Computed values

r2SCAN+rVV10 run on Ca4F5H3 [P-43m] (remark: doubtful: it includes the strain energy of another functional's geometry) finished: mixing energy relative to CaF2 and CaH2 in the Fm-3m structure = 7.510 meV per atom
r2SCAN0 run on calcium hydride fluoride [F-43m] (remark: doubtful: it includes the strain energy of another functional's geometry) finished: mixing energy relative to CaF2 and CaH2 in the Fm-3m structure = 12.45 meV per atom